Simulation summary

According to HSE06, with the vacuum from r2SCAN+rVV10, a (010) slab of scandium gallium sulfide ScGaS₃ (Cmc2₁) has an ionisation energy by HSE06 at the most stable face of 7.14 eV and an electron affinity by HSE06 of 4.48 eV.

According to HSE06, with the vacuum from r2SCAN+rVV10, the (001) surface of Cu2WS4 (P-42m) has an ionisation energy by HSE06 at the most stable face of 6.31 eV and an electron affinity by HSE06 of 4.14 eV.

According to HSE06, with the vacuum from r2SCAN+rVV10, a (101) slab of strontium trisulfide (P4̄2₁m) has an ionisation energy by HSE06 at the most stable face of 5.37 eV and an electron affinity by HSE06 of 2.81 eV.

At the HSE06, with the vacuum from r2SCAN+rVV10 level, a (100) slab of defect chalcopyrite mercury selenogallate shows an ionisation energy by HSE06 at the most stable face of 6.66 eV and an electron affinity by HSE06 of 4.70 eV.

According to HSE06, with the vacuum from r2SCAN+rVV10, a (100) slab of defect chalcopyrite cadmium selenogallate has an ionisation energy by HSE06 at the most stable face of 7.07 eV and an electron affinity by HSE06 of 4.63 eV.

At the HSE06, with the vacuum from r2SCAN+rVV10 level, a (0001) slab of gallium aluminum sulfide GaAlS₃ (R3̄m) shows an ionisation energy by HSE06 at the most stable face of 7.91 eV and an electron affinity by HSE06 of 5.18 eV.

According to HSE06, with the vacuum from r2SCAN, a (011̄2) slab of 3R-copper scandium oxide has an ionisation energy by HSE06 at the most stable face of 5.52 eV and an electron affinity by HSE06 of 1.88 eV.

According to HSE06, with the vacuum from r2SCAN+rVV10, a (001) slab of Pb₂LaO₃I (P2₁/m) has an ionisation energy by HSE06 at the most stable face of 4.51 eV and an electron affinity by HSE06 of 1.61 eV.

At the HSE06, with the vacuum from r2SCAN+rVV10 level, a (001) slab of strontium silver sulfide SrAg₂S₂ (I4₁/amd) shows an ionisation energy by HSE06 at the most stable face of 5.25 eV and an electron affinity by HSE06 of 2.29 eV.

At the HSE06, with the vacuum from r2SCAN+rVV10 level, a (0001) slab of rubidium copper arsenide Rb₃Cu₃As₂ (R3̄m) shows an ionisation energy by HSE06 at the most stable face of 2.39 eV and an electron affinity by HSE06 of 0.30 eV.

According to HSE06, with the vacuum from r2SCAN+rVV10, the (0001) surface of MgIn2Se4 (R-3m) has an ionisation energy by HSE06 at the most stable face of 5.90 eV and an electron affinity by HSE06 of 4.51 eV.

According to HSE06, with the vacuum from r2SCAN+rVV10, the (010) surface of Pb3LaO4I (Cmcm) has an ionisation energy by HSE06 at the most stable face of 4.77 eV and an electron affinity by HSE06 of 1.63 eV.

At the HSE06, with the vacuum from r2SCAN+rVV10 level, the (0001) surface of Rb3Ag3As2 (R-3m) shows an ionisation energy by HSE06 at the most stable face of 2.73 eV and an electron affinity by HSE06 of 0.84 eV.

According to HSE06, with the vacuum from r2SCAN+rVV10, a (101) slab of magnesium gallium selenide (I4̄2m) has an ionisation energy by HSE06 at the most stable face of 6.77 eV and an electron affinity by HSE06 of 4.56 eV.

At the HSE06, with the vacuum from r2SCAN+rVV10 level, the (100) surface of BaPbO2 (Pbcm) shows an ionisation energy by HSE06 at the most stable face of 5.49 eV and an electron affinity by HSE06 of 2.33 eV.

According to HSE06, with the vacuum from r2SCAN+rVV10, the (110) surface of Ga2TeS2 (I41md) has an ionisation energy by HSE06 at the most stable face of 6.03 eV and an electron affinity by HSE06 of 3.07 eV.